Calculated properties

Crystal; Space group; System; Method; Work function [eV]
Sc3HfCu2 (110) surface; P4mm; 4.5 Å thick film; MGGAC; 3.44
RuFeIrSi (110) surface; F-43m; 6.2 Å thick film; DFT (r2SCAN); 4.82
ScHf2Si2 (100) surface; P4/mbm; 3.5 Å thick film; HSE03+SOC; 3.55
Y2CoSi2 (010) surface; C2/m; 6.1 Å thick film; DFT (PBEsol); 3.73
Ti2Nb3N5 (010) surface; C2/m; 4.3 Å thick film; BLYP; 2.34
IrAg2Zn8 (001) surface; Immm; 5.7 Å thick film; DFT (LDA); 4.06
CoSn8 (10-10) surface; P-62m; 13.9 Å thick film; DFT (PBEsol); 4.29
Ca2Pd6Sn (0001) surface; P-3m1; 17.9 Å thick film; DFT (PBEsol); 4.71
Ni3Si4 (001) surface; C2/m; 13.5 Å thick film; DFT (r2SCAN); 4.48
Rh5Al (101) surface; P4/mmm; 10.6 Å thick film; MS-PBEl; 4.42
CaAu2In2; -; thin film exposing the (100) face, ≈9-Å-thick layer with the outermost In substituted by Si, indices in the ordered crystal's lattice basis; DFT (PBEsol); 3.69
RuNbO4 (100) surface; P-421m; 7.2 Å thick film; SG4; 6.06